Computed values

Pt7Mn [Fm-3m, no. 225] by r2SCAN meta-GGA => elastic constant C11 322 GPa, elastic constant C12 212 GPa, elastic constant C44 84.1 GPa
In2Cu2SiS6 [Cc, no. 9] by r2SCAN meta-GGA => elastic constant C44 25.1 GPa, elastic constant C55 30.6 GPa, elastic constant C66 24.7 GPa, elastic constant C15 -1.3 GPa, elastic constant C25 -1.8 GPa, elastic constant C35 6.0 GPa
MnCo3Al4 [P4/mmm] by r2SCAN meta-GGA => elastic constant C11 226 GPa, elastic constant C12 100 GPa, elastic constant C13 92.3 GPa, elastic constant C33 250 GPa, elastic constant C44 148 GPa, elastic constant C66 149 GPa
ZrCu2Se3 [P21/m, no. 11] by r²SCAN+rVV10 => elastic constant C11 35.0 GPa, elastic constant C12 18.7 GPa, elastic constant C13 21.2 GPa, elastic constant C22 124 GPa, elastic constant C23 25.5 GPa, elastic constant C33 71.0 GPa